Simulation summary

Compound  Space group  System  Method  Remark  Result
GeSi  F-43m  Si primary knock-on atom (PKA), struck atom bonded to 4 Ge, 144 atoms per cell, 0 K, momentum transfer along [-1 0.15 0.55], 46° off the direction to a bonded atom, Ge lying 4.5 Å downrange at a lateral offset of 1.1 Å  r2SCAN molecular dynamics  -  greatest kinetic energy of any other atom (after a recoil of 6.91 eV) 2.0 eV; greatest kinetic energy of any other atom (after a recoil of 8.29 eV) 2.4 eV; greatest kinetic energy of any other atom (after a recoil of 9.95 eV) 2.5 eV; greatest kinetic energy of any other atom (after a recoil of 11.9 eV) 1.7 eV; greatest kinetic energy of any other atom (after a recoil of 14.3 eV) 1.8 eV; greatest kinetic energy of any other atom (after a recoil of 17.2 eV) 2.8 eV
am-Al2O3 with a surface OH concentration of 7.2 per nm²  -  O atom (bonded to H and C; accepting an H bond from O, donating 2 H bonds to O) of intact adsorbed 2,2,6,6-tetramethyl-3,5-heptanedione (enol), areal coverage of 0.45 per square nanometer  r2SCAN on r2SCAN+rVV10 geometries  one small patch, and a learned potential made the glass; the surface is metastable, as it has a lower form  Bader charge of O (ground state) -1.23 e; Bader charge of O (with the core hole, counting its charge) -0.76 e; adsorbate's gain of Bader electrons with the core hole (which overstates the charge transfer) 0.11
an intermediate of the gas-phase ligand exchange MoCl5 + Al(N(CH3)2)3 → Mo(N(CH3)2)Cl4 + Al(N(CH3)2)2Cl  -  doublet, with both the old and the new bonds  ωB97X-D3(BJ) (ωB97X-V for some structures)  -  entropy at 298 K and 1 bar relative to the separated reactants -201.1 J/(mol K)
OH-terminated α-cristobalite SiO2(101) with 4.9 OH nm⁻² as single silanols  -  reaction O-Ge(OMe)3* + Te(SiMe3)2 → O-Ge(OMe)2(Te(SiMe3))* + SiMe3(OMe) (ligand swap with a co-reactant; following O-H* + Ge(OMe)4 → O-Ge(OMe)3* + MeOH; the grafted Ge is bonded to one O of the surface), slab area 1.63 nm² per cell  HSE06-D3(BJ)//r2SCAN+rVV10 with a ωB97M-V cluster correction  not checked against measurements; a higher saddle may lie on the way  activation barrier (from the adsorbed state) 1.11 eV; transition-state energy (relative to the separated reactants) 0.14 eV; reverse barrier (from the adsorbed products) 1.86 eV; overall barrier (largest rise from any state to a later one, desorption included) 1.11 eV
amorphous In-Ga-Zn-O (In:Ga:Zn = 1:4:1)  -  O atom (bonded to 3 Ga; 3.75 Å from the defect) at an O vacancy holding two H (charge +2; as one H on metal and a hydroxyl; the missing O was bonded to 2 Ga and 1 Zn; nearest metals Ga at 1.9 Å, Ga at 2.2 Å, Zn at 2.6 Å, Ga at 3.0 Å and Ga at 3.6 Å)  r²SCAN  not checked against measurements; a learned potential made the glass; without the cell's charged background, about 0.2 eV higher per unit of positive charge; with the core hole its sign may differ  initial-state O 1s binding-energy shift (relative to its element's mean in the defect-free film) 0.64 eV; initial-state O 1s binding-energy shift (relative to the same atom without the defect) 0.10 eV
(-111) HfF4 surface  -  ligand transfer F* + SiCl2(CH3)2 → Cl* + SiFCl(CH3)2, which hands Cl to a top Hf atom (originally bonded to 6 F), 1.78 nm^2 surface supercell  rev-vdW-DF2//r2SCAN+rVV10  r2SCAN+rVV10 missed its lab check on barriers  activation barrier (from the adsorbed state) 0.51 eV; transition-state energy (relative to the separated reactants) 0.12 eV; reverse barrier (from the adsorbed products) 0.38 eV
amorphous Ga-Zn oxide (Ga:Zn = 1:1)  -  O atom (neighbours Ga at 1.91 Å (which has 4 O), Zn at 2.01 Å (5 O), Zn at 2.03 Å (4 O), Zn at 2.09 Å (4 O); 3.14 Å from the defect) at an O vacancy holding two H (charge 0; as two H on metals; the missing O was bonded to 2 Ga and 1 Zn; nearest metals Ga at 1.7 Å, Ga at 2.9 Å, Ga at 3.1 Å, Zn at 3.6 Å and Ga at 3.7 Å)  r²SCAN  such values missed their lab check; a learned potential made the glass; includes a lasting rearrangement of the glass  quadrupole coupling C_Q of ¹⁷O 2.53 MHz; field-gradient asymmetry η 0.84
atomic H adsorbed on Ru/Si-terminated CsCl-type RuSi(110) precovered with 14.4 H per nm²  -  0.97 nm² cell  r2SCAN+rVV10//rev-vdW-DF2  the same calculation in rev-vdW-DF2 missed its lab check on clean surfaces  formation energy (against H2(g)) -0.17 eV; change in adsorption energy from the clean surface (positive if weaker) 0.11 eV
Si2Ti  Cmcm  La_Ti center, element-rich limits at μ_i = μ_i(pure element) or where a vacancy formation energy reaches zero, other compounds neglected  PBEsol on r2SCAN geometries  not checked against measurements  solution energy (Ti-rich, La from bulk La) 3.35 eV; solution energy (Si-rich, La from bulk La) 1.34 eV
the gas-phase ion-pair formation e⁻ + SiH(NMe2)3 → SiH(NMe2)2⁻ + NMe2⁺ (rearranged) + e⁻  -  -  PBE0-D3(BJ)//ωB97X-D3(BJ)  not checked against measurements  thermochemical threshold energy at 0 K 8.87 eV
self-trapped holes (a peroxide at charge +2) in amorphous In-Ga-Zn oxide (In:Ga:Zn = 2:3:1)  -  within a few Å of an O site at E_V, initially d(O–Ga) = 1.90 Å, d(O–Zn) = 1.96 Å and d(O–In) = 2.09 Å  HSE  a learned potential made the glass; not checked against measurements, and a related check on crystals missed; a single hole may be bound too weakly; one site in one model  transition level below conduction band (+2/+1) 1.06 eV; transition level above valence band (+2/+1) 1.78 eV
amorphous gallium zinc oxide with an atomic Ga:Zn ratio of 1:5  -  Zn atom (bonded to 4 O; 3.33 Å from the defect) at an O vacancy (charge +2; the missing O was bonded to 4 Zn; nearest metals Zn at 2.3 Å, Zn at 2.4 Å, Zn at 2.6 Å, Zn at 3.3 Å and Zn at 3.4 Å)  HSE06 on r2SCAN geometries  such values missed their lab check; a learned potential made the glass; the sign means little, as η is near 1  quadrupole coupling C_Q of ⁶⁷Zn -18.5 MHz